Calculated properties

| Crystal | Space group | Case | Method | Remark | Result |
|---|---|---|---|---|---|
| diamond cubic Si | - | selenium on a lattice site neighboring antimony on a lattice site, global-minimum configuration found for each charge state | DD-r2SCAN | the pair may not be bound | (+2/+1) defect level above the top of the valence band 0.02 eV; ∂(ε(+2/+1) − E_VBM)/∂P -13 meV/GPa; pressure coefficient of the depth of the (+2/+1) charge transition level below the conduction band edge -4 meV/GPa |
| added Hf atom in a-SiN:H (H content 20 at.%) | - | ground-state site in each structural model, averaged over models | r2SCAN+rVV10 on r2SCAN geometries | not checked against measurements; the glass is a bond-switching model | (+4/+2) defect level above the top of the valence band 0.32 eV; (+2/0) defect level above the top of the valence band 1.37 eV |
| monoclinic ZrO2 | P21/c | vanadium (V, which isn't a vacancy) on Zr's site, in its lowest form at each charge | DFT (r2SCAN) | not checked against measurements | acceptor ionization energy (0/−1) 2.11 eV; ∂(ε(0/-1) − E_VBM)/∂P 18 meV/GPa; pressure coefficient of the depth of the (0/-1) charge transition level below the conduction band edge -18 meV/GPa |
| α-Al2O3 | R-3c | missing oxygen atom neighboring an yttrium-on-aluminum substitution, global-minimum configuration found for each charge state | hybrid DFT (HSE06) | not checked against measurements | (+1/0) defect level above the top of the valence band 4.30 eV; ∂(ε(+1/0) − E_VBM)/∂P -1 meV/GPa; pressure coefficient of the depth of the (+1/0) charge transition level below the conduction band edge 52 meV/GPa |
| CaF2 | Fm-3m | interstitial Cr | r2SCAN with HSE06 band edges | a lower state may be missing; less sure for a partly filled d or f shell; a charge may not be stable; an unsure finite-size correction; the host's gap may be too narrow | (−3/−4) defect level above the top of the valence band 9.34 eV; (−3/−4) defect level below the bottom of the conduction band 0.10 eV |
| α-quartz SiO2 | P3221 | copper interstitial defect neighboring a carbon-on-oxygen substitution, μ_tot(q = 0) = 1 μB, μ_tot(q = -1) = 0 μB, q = 0 in a metastable atomic configuration | DD-r2SCAN | - | acceptor ionization energy (0/−1) 6.28 eV; (0/−1) defect level below the bottom of the conduction band 4.30 eV |
| rhombohedral Pb2ZrTiO6 | R3m | arsenic-on-oxygen substitution, site 9b, coordination shell 1 Zr + 1 Ti + 1 Pb, d_avg = 2.19 Å | r2SCAN with HSE06 band edges | an unsure finite-size correction; the host's gap is unsure; this method missed its lab check | (+7/+5) defect level above the top of the valence band 1.03 eV; (+7/+5) defect level below the bottom of the conduction band 2.85 eV |
| 1T-HfS2 | - | manganese-on-hafnium substitution | hybrid DFT (HSE06) | may be too deep; less sure for a partly filled d or f shell; this method missed its lab check | acceptor ionization energy (0/−1) 0.78 eV; (0/−1) defect level below the bottom of the conduction band 1.08 eV |
| zinc-blende GaP | F-43m | oxygen-on-phosphorus substitution neighboring a magnesium-on-gallium substitution, global-minimum configuration found for each charge state | DD-r2SCAN | not checked against measurements | acceptor ionization energy (0/−1) 1.62 eV; ∂(ε(0/-1) − E_VBM)/∂P 35 meV/GPa; pressure coefficient of the depth of the (0/-1) charge transition level below the conduction band edge -53 meV/GPa |
| rhombohedral BaTiO3 | - | molybdenum interstitial defect | DD-RSH-CAM | a lower state may be missing; less sure for a partly filled d or f shell; an unsure finite-size correction; a charge may not be stable; the guest may have taken a host atom's site; this method missed its lab check | (+6/+5) defect level above the top of the valence band 2.49 eV; (+6/+5) defect level below the bottom of the conduction band 2.70 eV |
| triclinic ordered GeSe0.25S0.75 | P-1 | chromium interstitial defect, alloy with an ordered atomic arrangement | r2SCAN+rVV10 with HSE06 band edges | a lower state may be missing; less sure for a partly filled d or f shell | (+2/+1) defect level above the top of the valence band 0.56 eV; (+2/+1) defect level below the bottom of the conduction band 1.05 eV; (+1/0) defect level above the top of the valence band 0.99 eV; donor ionization energy (+1/0) 0.63 eV; acceptor ionization energy (0/−1) 1.34 eV; (0/−1) defect level below the bottom of the conduction band 0.28 eV |
| orthorhombic Si2CN4 | Aea2 | aluminum-on-carbon substitution | G0W0 from r2SCAN + r2SCAN relaxation energies | the carriers may be the host's own; an unsure finite-size correction; a charge may not be stable; the host's gap may be too narrow; not converged with the cell's size; not checked against measurements | (−1/−3) defect level above the top of the valence band 5.25 eV |